Simulation summary

compound, space group, method, calculated bandgap energy [eV], measured
monoclinic In3Se2S2, C2/m, DFT (PBEsol), 0.00, -
ilmenite-type NaNbO3, R-3, hybrid DFT (HSE06), 5.66, NaNbO3 (Pbcm): band gap = 3.28 eV (approximate)
ZrNF, P21/c, hybrid DFT (HSE06), 3.30, -
cubic Hg6Sb5Br7, Pa-3, r2SCAN+rVV10, 1.47, -